Computed values

At the r2SCAN+rVV10 level, the monoclinic V₂O₅ (001)/zinc-blende BN (110) interface shows a work of separation of 0.537 J/m², a shortest distance across of 1.51 Å and an interface dipole of 0.369 eV. According to r2SCAN+rVV10, the tetragonal Sn (100)/trigonal TiSe₂ (0001) interface has a work of separation of 0.550 J/m², a shortest distance across of 2.90 Å and a contact potential of -1.40 eV. At the r2SCAN+rVV10 level, the hexagonal MoC (10-10)/hexagonal CrSi₂ (10-10) interface shows a shortest distance across of 1.87 Å. At the r2SCAN level, orthorhombic magnesium zinc oxide (Mg₂ZnO₃) in Immm shows a magnetic moment of 0.00 μB/atom. At the r2SCAN+rVV10 level, Pm-3m Ti3AlN(110) on R-3m RbNdS2(10-14) shows a shortest distance across of 2.41 Å and an interface dipole of 0.609 eV. At the r2SCAN+rVV10 with HSE06 band edges level, a tetragonal CdZnTe₂ (112) [zincblende (110)]/zircon-type ZrSiO₄ (110) stack shows a valence offset (film less substrate) of 3.87 eV and a conduction offset (film less substrate) of -1.09 eV. According to r2SCAN with HSE06 band edges, Pt2Si on InP(110) (remark: this method failed a lab check: a barrier's change between two contacts on one III–V crystal; this method failed a lab check: a barrier's change between two nitrides or other such compounds on Si or Ge) has an electron barrier of 0.292 eV and a hole barrier of 1.04 eV. At the r2SCAN+rVV10 level, the cubic GaAs (100)/tetragonal Pb₂ZrTiO₆ (110) [perovskite (100)] interface shows a work of separation of 1.22 J/m², a shortest distance across of 1.88 Å and an interface dipole of 1.07 eV. According to r2SCAN+rVV10, the orthorhombic CaTi₂O₄ (001)/orthorhombic FeAl₃Si₂ (100) interface has a work of separation of 2.33 J/m², a shortest distance across of 1.85 Å and a contact potential of -1.82 eV. At the r2SCAN+rVV10 level, P-6m2 MoP(10-11) on P63/mmc Tc(10-11) shows a work of separation of 4.91 J/m², a shortest distance across of 2.44 Å and a contact potential of -0.603 eV. According to HSE06 with r2SCAN's spin-orbit shift, arsenene on GaSe has a calculated lower sheet's gap of 2.98 eV and a calculated upper sheet's gap of 2.12 eV. According to r2SCAN+rVV10 with HSE06 band edges, a monoclinic HfZrO₄ (001) [ferroelectric hafnia (100)]/rhombohedral MgPdF₆ (01-12) stack has a valence offset (film less substrate) of 1.89 eV and a conduction offset (film less substrate) of 3.38 eV.